First-principles data

Task: estimate the r²SCAN+rVV10 result for the (011) surface of Cs3HgCl5 (space group Pnma) (ending in Cl over Cl and Cs).
Answer: outward displacement of the outermost Cl atoms relative to the slab centre -0.49 Å

Task: estimate the r²SCAN+rVV10 result for the (010) surface plane of orthorhombic C2H2AgClN2S2 (space group #19) (top layer H (out of NH), then Cl, S, AgC, N (out of NH) and C).
Answer: outward displacement of the outermost H atoms relative to the slab centre 0.01 Å

Q: What does r²SCAN give for the (103) surface of CaPd2Si2 (space group I4/mmm) (ending in Pd over Si)?
A: The outward displacement of the outermost Pd atoms relative to the slab centre is -0.28 Å.

Task: estimate the r²SCAN+U result for the (01-12) surface plane of 9R-BaMnO3 (space group #166) (top layer half a plane of O, then Ba).
Answer: outward displacement of the outermost O atoms relative to the slab centre -0.28 Å